We ran r2SCAN+rVV10 on RbLaO$_{2}$ (0001) with a Cs$_{2}$ZrCl$_{6}$ (111) overlayer and found that its ideal work of separation (W$_{sep}$) is 0.266 J/m², its minimum interfacial distance is 3.35 Å and its interface dipole barrier is 1.48 eV.